Simulation summary

Crystal & Space group & Case & Method & Energy relative to the Pm ordering with 56% unlike pairs [meV per atom] \\
\hline
Zn2SeTe & Pm & Pm order with 44% unlike pairs & PET-OMat-S (machine-learned potential) & 5.865 \\